Formula	Case	Functional	Remark	Result
clean Si(001)-(2×1)	reaction SiH2Br2(g) → SiH2Br* + Br* (dissociative adsorption; the two halves go to the two atoms of one dimer) at whichever two nearby dimer atoms give the lowest path (bare Si and bare Si), 2.36 nm² simulation cell	transition-state theory on rev-vdW-DF2//r2SCAN+rVV10	r2SCAN+rVV10 missed its lab check on barriers	log10 of the rate constant of crossing the barrier in s⁻¹ (from the adsorbed state, 800 °C) 11.8; log10 of the rate constant of crossing the barrier in s⁻¹ (from the adsorbed state, 1000 °C) 11.9
otherwise Cl-passivated Si(001)-2×1 surface	reaction Cl* + H* → HCl(g) (recombinative desorption) at the two atoms of one dimer (Ge-Cl and Ge-H), 2.36 nm² simulation cell	transition-state theory on RPBE//r2SCAN+rVV10	r2SCAN+rVV10 missed its lab check on barriers; the products lie above the transition state	log10 of the rate constant of crossing the barrier in s⁻¹ (400 °C) 2.4; log10 of the rate constant of crossing the barrier in s⁻¹ (600 °C) 4.8; log10 of the rate constant of crossing the barrier in s⁻¹ (800 °C) 6.4; log10 of the rate constant of crossing the barrier in s⁻¹ (1000 °C) 7.5
otherwise uncovered Si(001)-2×1 surface, one P atom buried just below the reacting site	reaction SiH2Cl* → SiHCl* + H* (decomposition of an adsorbed fragment; the group's H moves to a surface Si atom that is three or more bonds from its site, and its Si atom bonds to a surface Si atom that is two bonds from its site) at the two atoms of one dimer (Si-SiH2Cl and Si-Cl), 2.36 nm² simulation cell	transition-state theory on RPBE//r2SCAN+rVV10	r2SCAN+rVV10 missed its lab check on barriers; a bare dimer is flat rather than buckled in some state; a spin crossing wasn't calculated; its electronic state is in doubt	log10 of the rate constant of crossing the barrier in s⁻¹ (400 °C) 6.0; log10 of the rate constant of crossing the barrier in s⁻¹ (600 °C) 7.6; log10 of the rate constant of crossing the barrier in s⁻¹ (800 °C) 8.6; log10 of the rate constant of crossing the barrier in s⁻¹ (1000 °C) 9.3
mixed-dimer (2×4) reconstruction of clean InP(001)	reaction Ga(C2H5)3(g) → Ga(C2H5)2* + C2H5* (dissociative adsorption; Ga(C2H5)2 goes to the P atom and C2H5 to the In atom) at the two atoms of one dimer (bare In and bare P), 2.77 nm² simulation cell	transition-state theory on ωB97M-V//r2SCAN+rVV10	r2SCAN+rVV10 missed its lab check on barriers; a lower path may exist	log10 of the rate constant of crossing the barrier in s⁻¹ (from the adsorbed state, 400 °C) 8.6; log10 of the rate constant of crossing the barrier in s⁻¹ (from the adsorbed state, 550 °C) 9.4; log10 of the rate constant of crossing the barrier in s⁻¹ (from the adsorbed state, 700 °C) 9.9
a-SiO2, surface OH number density = 4.1 per nm²	etch step (*O)3Si(OH) + HF(g) + H2O(g) → (*O)3SiF + H2O(g) + H2O(g) (HF replacing OH, with H2O as the proton's relay), Si site with initial Si–O bond lengths of 1.59, 1.61, 1.64 and 1.65 Å, cell area 1.45 nm²	transition-state theory on HSE06-D3(BJ)//r2SCAN+rVV10	r2SCAN+rVV10 missed its lab check on barriers; one patch of a glass that a learned potential made; one site of one small amorphous model; the surface is metastable, as it has a lower form	log10 of the rate constant of crossing the barrier in s⁻¹ (from the adsorbed state, 25 °C) -10.1; log10 of the rate constant of crossing the barrier in s⁻¹ (from the adsorbed state, 250 °C) -0.7; log10 of the rate constant of crossing the barrier in s⁻¹ (from the adsorbed state, 600 °C) 4.2
(110) surface of niobium carrying 3.3 F per nm² on the terrace	etch step *NbOF2 + *F → NbOF3(g) (the Nb is an adatom, and takes F from the terrace), in-plane supercell area: 1.23 nm2	transition-state theory on RPBE//r2SCAN+rVV10	not checked against measurements; its electronic state is in doubt; the products lie above the transition state	log10 of the rate constant of crossing the barrier in s⁻¹ (25 °C) 4.1; log10 of the rate constant of crossing the barrier in s⁻¹ (250 °C) 7.8; log10 of the rate constant of crossing the barrier in s⁻¹ (600 °C) 9.7
hydroxylated hexagonal La2O3(0001), with 10.0 OH per nm²	reaction O-Hf(NEtMe)3* + H2O → O-Hf(NEtMe)2(OH)* + HNEtMe (co-reactant's ligand exchange; following O-H* + Hf(NEtMe)4 → O-Hf(NEtMe)3* + HNEtMe; the grafted Hf is bonded to one O and one OH of the surface), 1.20 nm² cell	transition-state theory on ωB97M-V//r2SCAN+rVV10	r2SCAN+rVV10 missed its lab check on barriers; the barrier may be largely the molecule's release from another site	log10 of the rate constant of crossing the barrier in s⁻¹ (from the adsorbed state, 100 °C) 9.7; log10 of the rate constant of crossing the barrier in s⁻¹ (from the adsorbed state, 200 °C) 10.4; log10 of the rate constant of crossing the barrier in s⁻¹ (from the adsorbed state, 300 °C) 10.8; log10 of the rate constant of crossing the barrier in s⁻¹ (from the adsorbed state, 400 °C) 11.1
otherwise clean Ge(001)-(2×1) surface	reaction CH3* + H* → CH4(g) (recombinative desorption) at the two atoms of one dimer (Ge-CH3 and Ge-H), 2.56 nm² simulation cell	transition-state theory on r2SCAN+rVV10	this method missed its lab check on barriers	log10 of the rate constant of crossing the barrier in s⁻¹ (300 °C) -7.7; log10 of the rate constant of crossing the barrier in s⁻¹ (400 °C) -4.5; log10 of the rate constant of crossing the barrier in s⁻¹ (500 °C) -2.2
β-Si3N4(0001) with 6.0 NH2 and 6.0 NH per nm²	reaction N-H* + AlMe3 → N-AlMe2* + CH4 (first ligand exchange), 1.50 nm² cell	transition-state theory on rev-vdW-DF2//r2SCAN+rVV10	r2SCAN+rVV10 missed its lab check on barriers	log10 of the rate constant of crossing the barrier in s⁻¹ (from the adsorbed state, 400 °C) 5.1
clean Ge(001)-2×1	reaction Bi (adatom) + Ge (top layer) → Bi (top layer) + Ge (adatom) (an adatom's exchange into the top layer), 2.56 nm² cell	transition-state theory on RPBE//r2SCAN+rVV10	not checked against measurements	log10 of the rate constant of crossing the barrier in s⁻¹ (300 °C) 6.4; log10 of the rate constant of crossing the barrier in s⁻¹ (400 °C) 7.4; log10 of the rate constant of crossing the barrier in s⁻¹ (500 °C) 8.1
clean AlAs(110) surface	reaction Be (adatom) + Al (top layer) → Be (top layer) + Al (adatom) (an adatom's exchange into the top layer), 1.36 nm² simulation cell	transition-state theory on r2SCAN+rVV10	not checked against measurements	log10 of the rate constant of crossing the barrier in s⁻¹ (400 °C) 8.4; log10 of the rate constant of crossing the barrier in s⁻¹ (550 °C) 9.2; log10 of the rate constant of crossing the barrier in s⁻¹ (700 °C) 9.8
amorphous Ta2O5 with 4.7 OH per nm²	reaction O-HfCl3* + H2O → O-HfCl2(OH)* + HCl (co-reactant's ligand exchange; following O-H* + HfCl4 → O-HfCl3* + HCl; the grafted Hf is bonded to two O and one OH of the surface), 1.27 nm² cell	transition-state theory on r2SCAN+rVV10	this method missed its lab check on barriers; a lower path may exist; one patch of a glass that a learned potential made; other bonds change too; the barrier may be largely the molecule's release from another site; the products lie above the transition state	log10 of the rate constant of crossing the barrier in s⁻¹ (from the adsorbed state, 400 °C) 6.6
(0001) surface of GaN, hydrogen-terminated away from the reaction site	reaction SiH2(g) + NH2* → NH(SiH3)* (insertion in a surface bond) at a surface Ga atom, θ(H) = 3/4, H adsorbed on a neighbouring Ga atom, in-plane cell area 1.05 nm²	transition-state theory on r2SCAN+rVV10	not checked against measurements; a higher saddle may lie on the way; the surface rearranged as it relaxed	log10 of the rate constant of crossing the barrier in s⁻¹ (from the adsorbed state, 700 °C) -1.9; log10 of the rate constant of crossing the barrier in s⁻¹ (from the adsorbed state, 900 °C) 0.8; log10 of the rate constant of crossing the barrier in s⁻¹ (from the adsorbed state, 1100 °C) 2.8
amorphous Si2N2O with 1.7 NH2, 3.4 OH and 3.4 NH per nm²	reaction NH2* + aniline → NHPh* + NH3 (surface group's replacement), 1.18 nm² cell	transition-state theory on rev-vdW-DF2//r2SCAN+rVV10	not checked against measurements; a higher saddle may lie on the way; its edge-sharing tetrahedra may be unusually reactive; one patch of a glass that a learned potential made	log10 of the rate constant of crossing the barrier in s⁻¹ (from the adsorbed state, 100 °C) -7.9; log10 of the rate constant of crossing the barrier in s⁻¹ (from the adsorbed state, 200 °C) -3.8; log10 of the rate constant of crossing the barrier in s⁻¹ (from the adsorbed state, 300 °C) -1.1; log10 of the rate constant of crossing the barrier in s⁻¹ (from the adsorbed state, 400 °C) 0.8
H-covered (0001) surface of AlN	reaction GaCH3(g) + H* → GaH(CH3)* (insertion in a surface bond) at a surface Al atom, H adatoms at 0.75 per surface atom, 1.00 nm² cell	transition-state theory on HSE06-D3(BJ)//r2SCAN+rVV10	not checked against measurements; the saddle may be that of another motion	log10 of the rate constant of crossing the barrier in s⁻¹ (from the adsorbed state, 1100 °C) 7.4; log10 of the rate constant of crossing the barrier in s⁻¹ (from the adsorbed state, 1350 °C) 8.2; log10 of the rate constant of crossing the barrier in s⁻¹ (from the adsorbed state, 1600 °C) 8.9
clean W(110)	reaction WF5* → WF4* + F* (further dissociation; following WF6 → WF5* + F*; the grafted W is bonded to four W of the surface), 1.13 nm² simulation cell	transition-state theory on r2SCAN+rVV10	not checked against measurements	log10 of the rate constant of crossing the barrier in s⁻¹ (100 °C) 8.6; log10 of the rate constant of crossing the barrier in s⁻¹ (200 °C) 9.3; log10 of the rate constant of crossing the barrier in s⁻¹ (300 °C) 9.8; log10 of the rate constant of crossing the barrier in s⁻¹ (400 °C) 10.2